formula  system  functional  formation energy of a pair of neighbouring anti-site defects [eV]
1T-platinum ditelluride  (Pt_Te + Te_Pt) defect complex, charge: 0  r2SCAN+rVV10  2.44